Simulation summary

Calculations on intermetallic HfTiPdCu in P4mm with PBEsol yield a V/N of 15.7 Å^3/atom.